Computed values

We ran B3LYP-D4/C-PCM on the third transition state in the aqueous cleavage of the Si-Si bond of SiH2(OH)-SiH3 (a cluster model of silicon) by F⁻ with NH4⁺ (3 further explicit waters, etchant at 1 mol/L, its parts already together, associative path; at this point: H transfer) and found that its length of the Si–Si bond to the leaving group is 4.125 Å and its imaginary-mode frequency νi (magnitude) is 519 cm^-1. When the F_O–F_O complex in zircon (ZrSiO4) (charge +1, spin 1/2, about C2 symmetry, nucleus: Zr with 6 O at 2.14 to 2.33 Å and 2 F at 2.32 Å, with the most spin) is calculated with DD-PBE0 on HSE06 geometries (remark: hardly checked against measurements for such a metal; this charge is never the stable one; the orbital term is left out, and may be large; the isotropic part lacks core polarization), the axial hyperfine parameter b of ⁹¹Zr (defined by A∥ = a + 2b) is 27.2 MHz. When NH2/α-cristobalite SiO2(101) with 4.9 Si–H nm⁻² (coverage 0.61 per nm², reacted: its N on 1 Si, H came loose from the slab, and in the surface 1 Si-H bond opened) is calculated with RPBE-D3//r2SCAN+rVV10 (remark: not checked against measurements; other products may be lower), the reactive chemisorption energy, gas-phase reference (negative = exothermic) is -0.71 eV. When an extra Cl atom in amorphous Ti37Al27C36 (in one cell, at the most stable site, with nearby atoms Ti 2.46, Ti 2.54, Ti 2.57, Ti 2.75, Ti 2.95 Å away, without zero-point energy) is calculated with RPBE on rescaled r2SCAN geometries (remark: not checked against measurements; a site's energy may be too low, if the glass itself settled; a most stable site has a host atom moved to another place, and a lower one may have been missed; a learned potential made the glass), the solution energy Es per dissolved atom at the energetically preferred site, from Cl2 gas is 0.08 eV. When the reaction Sn(OCH3)4* → Sn vacancy + Sn(OCH3)4(g) at a top Sn atom (originally bonded to 6 F) on SnF4 (001) surface (1.65 nm² surface cell) is calculated with rev-vdW-DF2//r2SCAN+rVV10 (remark: not checked against measurements; a state may be metastable), the etch product desorption energy is 3.75 eV. When the aqueous conversion of [Hf(C6H4NO2)(OH)5]²⁻ (pentagonal bipyramidal, singlet, ligand bound by 1 carboxyl O and 1 ring N) to [Hf(C6H4NO2)(OH)5]²⁻ (octahedral, singlet, ligand bound by 1 carboxyl O) (ligand, in any protonation state: picolinate) is calculated with PBE0-D3(BJ)/SMD//B3LYP-D4 with no outer waters (remark: not checked against measurements), the standard ΔG at 25 °C is -7.4 kJ mol⁻¹. We ran transition-state theory on RPBE with r2SCAN+rVV10's prefactor on a single In adatom at a square-microfacet (A-type) step on the Os(0001) surface (remark: the same calculation in r2SCAN+rVV10 missed its lab check on barriers; only a scale, as the barrier is under 3 kT) and found that its terrace diffusion hop rate per path at 25 °C is 3e+11 s⁻¹, its terrace diffusion hop rate per path at 100 °C is 3.9e+11 s⁻¹, its terrace diffusion hop rate per path at 250 °C is 5.2e+11 s⁻¹ and its terrace diffusion hop rate per path at 400 °C is 6.2e+11 s⁻¹. When the Sc_Ga–As_N complex in wurtzite gallium nitride (charge +2, spin 1, about Cs symmetry, nucleus: Ga with 3 N at 1.89 to 1.91 Å and 1 As at 2.39 Å, 2.39 Å from the atom with the most spin) is calculated with PBEsol on HSE06 geometries, the ⁶⁹Ga nuclear quadrupole coupling eQV_zz/h is 40.1 MHz and the net unpaired spin inside the atomic Voronoi polyhedron is 0.053 electrons. When monoclinic P21/c ZrO2 doped with 12.5% Ce on the cation sites (polar-phase (001) in-plane lattice, ε∥ = 0%, this phase in its lowest-energy epitaxial orientation, single quasirandom Zr28Ce4O64 supercell) is calculated with LDA (remark: not checked against measurements), the total energy relative to the ferroelectric orthorhombic (Pca2_1) film is -6.4 meV per formula unit. We ran LDA on antipolar orthorhombic (Pbca) ZrO2 with La on 12.5% of the cation sites and W on 6.25% of the cation sites (stress-free, one quasi-random Zr26La4W2O64 cell) (remark: not checked against measurements) and found that its theoretical bandgap (counting any defect levels) is 2.4 eV. We ran DD-PBE0 on HSE06 geometries on the V_Al–Zr_Al complex in w-aluminum nitride (charge 0, spin 1, about Cs symmetry, nucleus: Al with 4 N at 1.87 to 1.89 Å, 1.89 Å from the atom with the most spin, mean of 2 alike) and found that its ²⁷Al quadrupolar coupling constant is 4.09 MHz and its net unpaired spin inside the atomic Voronoi polyhedron is 0.003 electrons. We ran HSE06 on r2SCAN geometries on an O atom (bonded to 2 Ga and 1 Zn; 3.33 Å from the defect) at interstitial H (charge +1; as a hydroxyl; nearest metals Ga at 2.4 Å, Zn at 2.5 Å, In at 2.6 Å, In at 3.1 Å and Zn at 3.1 Å) in melt-quenched amorphous InGaZnO4 (quench rate 3 K/ps) (remark: such values missed their lab check; a learned potential made the glass) and found that its ¹⁷O QCC (C_Q) is 5.21 MHz. When the V_O–Mg_Hf complex in HZO in Pc (polar orthorhombic phase, Hf and Zr in alternate (001) planes, charge -1, spin 1/2, on the O site with 2 Hf and 1 Zr at a mean 2.11 Å, about C1 symmetry, nucleus: Zr with 6 O at 2.02 to 2.23 Å, with the most spin) is calculated with HSE06 (remark: the isotropic part is numerically unsure by about 3 MHz; the isotropic part lacks core polarization), the isotropic ⁹¹Zr HFCC is -93.0 MHz. We ran rev-vdW-DF2 on SiCl4 adsorbed at 1.3 iPr-amd nm⁻² precoverage on the Si-terminated CoSi2(111) surface (1.49 nm² cell, iPr-amd: N,N'-diisopropylacetamidinate) and found that its q_Bader(ads) is -0.03 e, its ΔΦ_ads is 0.14 eV and its highest harmonic wavenumber of the adsorbate is 587 cm^-1. When an O atom (in CO; bonded to C, and to 3 Ti of the surface) of the adsorbed product of the step CoCp(CO)2 → Co(C5H5)(CO)* + CO* on uncovered (0001) face of titanium (0.84 nm⁻² coverage) is calculated with RPBE ΔSCF on r2SCAN+rVV10 geometries (remark: not checked against measurements; the product may have lower forms), the EB(O 1s) plus adsorbate-free surface work function, minus EB of O bonded to C in gaseous CoCp(CO)2 is -2.19 eV. We ran r2SCAN + a Boltzmann size-effect model on niobium boride (Nb3B4) in Immm (J ⟂ [1-10] within the (111) surface plane, single crystal, Fuchs-Sondheimer-type diffuse surfaces with p = 0) (remark: not checked against measurements; its bulk resistivity comes from a calculation that missed its lab check) and found that its electrical resistivity at T = 295 K for a square cross-section interconnect line with 5 nm width is 35.2 micro-ohm cm, its electrical resistivity at T = 295 K for a square cross-section interconnect line with 10 nm width is 23.1 micro-ohm cm and its electrical resistivity at T = 295 K for a square cross-section interconnect line with 20 nm width is 16.9 micro-ohm cm. When the aqueous cleavage of the Si-N bond of Si(OH)3-NHSi(OH)3 (a cluster model of silicon nitride) by H3PO4 with H3O⁺ (3 further explicit waters, etchant at 1 mol/L, its parts already together, associative path) is calculated with r2SCAN-D4/SMD//B3LYP-D4 (remark: this method missed its lab check; the change with temperature is unreliable; ωB97M-V's Si-N barriers are far below those from measured etch rates), the log10 of the Eyring rate constant per bond (s⁻¹) at 80 °C and 1 M preassociated etchant is 4.8 and the log10 of the Eyring rate constant per bond (s⁻¹) at 160 °C and 1 M preassociated etchant is 3.9. We ran HSE06 ΔSCF on r2SCAN+rVV10 geometries on a surface Hf atom (bonded to 6 O, and to N of the adsorbate; 1.8 Å below the adsorbate-free surface's top heavy atom) beside intact adsorbed tBuNH2 on hydroxylated m-HfO2(-111) slab with 2.3 singly coordinated and 2.3 bridge-bonded OH groups per nm² of surface (0.76 nm⁻² coverage) (remark: its lab check passed, but had no case like this; its calibration, in a metal, may not carry over; less sure for a transition metal in a compound) and found that its EB(Hf 4f7/2) (adsorbate-free surface E_vac = 0, calibrated to one experimental line) is 21.45 eV. We ran r2SCAN+rVV10 on S adsorbed on clean TiN(100), coverage 5.6 nm⁻² (0.71 nm² surface cell) (remark: a rebuilt layer, which a real surface needn't reach; from a provisional projection) and found that its baseline mean ICOHP per surviving Ti–N back bond, prior to modification, surface Ti that goes on to bond 1 added S is -3.52 eV and its final-state average ICOHP of the unbroken back bonds to N of surface Ti atoms having 1 added S neighbours is -2.91 eV. When the reaction Rh(Me-amd)(CO)2* → Rh(CH3NC(CH3)NCH2)(CO)2* + H* on Rh(111) precovered with 10.2 H per nm² (1.57 nm² cell, Me-amd: N,N'-dimethylacetamidinate) is calculated with RPBE//rev-vdW-DF2 (remark: a ligand is bound by another atom than usual), the energy barrier for the surface reaction from the adsorbed initial state is 0.50 eV. We ran rev-vdW-DF2 on an ordered monolayer of the alkyne C14H26 (Si-H* + R-C≡CH → Si-CH=CHR*, R = dodecyl) on Si(110), with one H on each top Si atom (remark: this kind of calculation missed its lab check) and found that its surface coverage giving the lowest energy per molecule, out of 3.19 and 4.79 is 3.19 molecules/nm². We ran HISS on the V_O–N_O complex in monoclinic gallium(III) oxide (at O sites with 3 Ga neighbors (average 1.91 Å) and 4 Ga neighbors (average 2.01 Å), spin moment 1 μB in the 0 charge state and 0 μB in the -1 charge state, with the -1 charge state in a metastable structure) (remark: one charge is never the lowest (negative U); such barriers missed their lab check, and real ones can be far lower) and found that its classical activation energy for electron capture at charge 0, from the CC diagram is 0.00 eV and its activation barrier for capture of an electron at charge 0, Marcus model is 0.00 eV. We ran HSE06-D3(BJ)//r2SCAN+rVV10 with a ωB97M-V cluster correction on the reaction Ga(CH3)3(g) + H* → Ga(CH3)2* + CH4(g) (exchange with a surface group; the two bonds swap partners) at a surface Ge atom next to Ge on H-covered Si(001)-2×1 (2.36 nm² cell) (remark: not checked against measurements) and found that its ΔE‡ relative to the adsorbed reactants is 1.15 eV, its saddle-point energy relative to the reactant asymptote is 0.66 eV, its activation barrier for the reverse reaction, starting from the adsorbed products is 2.00 eV and its overall kinetic barrier (largest E_later − E_earlier over all pairs of states, counting desorption) is 1.15 eV. When an O atom (bonded to 3 In and 1 Zn; 2.56 Å from the defect) at interstitial H (charge +1; as a hydroxyl; nearest metals Zn at 2.4 Å, Zn at 2.4 Å, In at 2.7 Å, In at 2.9 Å and Ga at 3.0 Å) in a-InGaZnO (In:Ga:Zn = 3:1:1) is calculated with LAK on r2SCAN geometries (remark: such values missed their lab check; a learned potential made the glass), the ¹⁷O QCC (C_Q) is -1.45 MHz. We ran DD-RSH-CAM on a Cu_Al center in luzonite Ga3AlAs4 (ordered alloy) (remark: this method missed its lab check on levels) and found that its zero-phonon line for electron capture in charge state -1 is 0.77 eV, its relaxation energy E_rel (electron capture, initial charge -1) is 0.18 eV, its average phonon energy ⟨ħω⟩ for electron trapping at a defect of charge -1 is 20 meV, its HR factor S, lower limit (e⁻ capture, charge state -1) is 9.0, its classical electron capture barrier for charge state -1 is 0.47 eV and its PL peak position for radiative electron capture by the -1 charge state is 0.59 eV. When a bilayer of α-In2Se3-type Al2Te3 (fourfold side down) in AbBcA BaAcB stacking (sites labeled bottom to top, uppercase for anions and lowercase for cations) is calculated with rev-vdW-DF2 with spin-orbit coupling (remark: not checked against measurements; rough, as the gap is nearly or fully closed), the theoretical bandgap is 0.0 eV. When an O atom (bonded to 1 In and 3 Zn; 2.63 Å from the defect) at an O vacancy holding one H (charge +1; as H on metal; the missing O was bonded to 1 Ga and 3 Zn; nearest metals Zn at 2.0 Å, Zn at 2.2 Å, Ga at 2.3 Å, Zn at 2.7 Å and Zn at 3.3 Å) in a-InGaZnO (In:Ga:Zn = 2:1:2) is calculated with r²SCAN (remark: such values missed their lab check; a learned potential made the glass), the ¹⁷O QCC (C_Q) is 1.73 MHz and the asymmetry parameter η of the electric field gradient tensor is 0.51. When a Sn_Hf center in hafnium diboride in P6/mmm (element-rich limits at μi = μi(pure element) or where a vacancy formation energy reaches zero, other compounds neglected) is calculated with r²SCAN (remark: not checked against measurements; may not be converged with the cell's size), the Sn impurity formation energy in the Hf-rich limit, referenced to bulk Sn is 7.28 eV and the Sn impurity formation energy in the B-rich limit, referenced to bulk Sn is 4.07 eV. When the aqueous conversion of [Si(C9H6NO)(OH)4]⁻ (trigonal bipyramidal, singlet, ligand bound by 1 phenolic O) to [Si(C9H6NO)(OH)4]⁻ (octahedral, singlet, ligand bound by 1 phenolic O and 1 ring N) (ligand, in any protonation state: 8-hydroxyquinolinate) is calculated with r2SCAN-D4/SMD//B3LYP-D4 with no outer waters (remark: not checked against measurements), the standard ΔG at 25 °C is 3.6 kJ mol⁻¹. We ran rev-vdW-DF2 on an ordered monolayer of the alcohol C12H26O (R-OH → RO* + H*, R = dodecyl, H* on a surface anion) on clean MgO(100) (grafting density 3.25 molecules/nm², 2 per simulation cell) (remark: this kind of calculation missed its lab check; protons moved, so the layer isn't quite the equation's product) and found that its monolayer thickness (top atom of the uncoated surface to top atom of the molecules, excluding H) is 10.7 Å. We ran rev-vdW-DF2 on an interstitial N atom in the subsurface layers of the Al/Rh-terminated RhAl(110) slab (areal nitrogen concentration 1.3 nm⁻², lowest-energy configuration with the atom in the first 2.15 Å below the surface) and found that its frozen-host frequency of the lowest-lying of the three vibrational modes of the nitrogen atom is 396 cm^-1, its vibrational wavenumber of N in the frozen host (intermediate mode of three) is 461 cm^-1 and its frozen-host frequency of the hardest of the three vibrational modes of the nitrogen atom is 663 cm^-1. When the binding of H3SiO4⁻ to [Fe(H3SiO4)(H2O)5]⁺ in water to form [Fe(H3SiO4)2(H2O)4] and H2O (ligand, in any protonation state: silicate) is calculated with LC-ωPBE-D3(BJ)/SMD//B3LYP-D4 with no outer waters (remark: the same calculation in ωB97M-V/SMD missed its lab check; the method's mean absolute error on like measurements is 10.4 log units), the decadic logarithm of the complexation constant at 25 °C is 7.4.